Calculated properties

formula  space group  system  functional  remark  result
La$_{3}$Mg$_{2}$P$_{2}$Se$_{2}$  R$\bar{3}$m  -  r2SCAN+rVV10, for the best-conducting or the mean polarisation  above a zero of ε1 at 1.80 eV that is too damped to count  energy of the lowest-lying plasmon mode for the most conducting or the mean polarization 13.30 eV
NiO  Fm-3m  temperature: 300, grain: 20  DFT (PBEsol)  -  PBEsol-BTE ratio of four-phonon to total scattering for heat-transporting modes at T = 300 K 10.0 %; phonon mean free path at 50% cumulative lattice thermal conductivity at 300 K (BTE, PBEsol) 11.4 nm
Ca$_{3}$ZnO(2 1 1) slab  Pm$\bar{3}$m  -  r2SCAN meta-GGA  -  surface energy σ 0.80 J m⁻²
MgIn  Fd$\bar{3}$m  -  r2SCAN meta-GGA  -  formation energy per atom -0.08 eV/atom